Calculated properties

When NaAs3O4Br2 (Amm2) (on the lattice of NaSb3O4Br2) is calculated with PBEsol+D3(BJ), the theoretical E_gap is 0.97 eV.

When In3GaAl4SbAs7 (Pm) (+3.6% biaxial strain in the (100) plane) is calculated with PET-OMat-S (machine-learned potential), the volume is 27.7 Å^3/atom.

We ran MACE-MPA-0 (machine-learned potential) on As₃I₂NaO₄ (Amm2) (at 8 GPa) and found that its volume is 16.0 Å^3/atom.

When KAu2As (Cmcm) is calculated with PET-MAD-S 1.6+D3(BJ) (machine-learned potential), the E_f is -0.37 eV atom⁻¹.

We ran TPSSh on Cu₂S₄SnZn (I4̄) ((110) in-plane biaxial strain of +2.4%) and found that its theoretical E_gap is 0.98 eV.

When C3H5N5 (P21/c) (at 2 GPa) is calculated with DD-RSH-CAM, the theoretical smallest direct gap is 6.799 eV.

We ran vdW-DF2 on KO₂Y (R3̄m) and found that its theoretical E_gap is 4.05 eV.

When K2Ag3Br5 (C2/m) is calculated with TPSS (remark: doubtful: it includes the strain energy of another functional's geometry), the E_f is -0.92 eV atom⁻¹.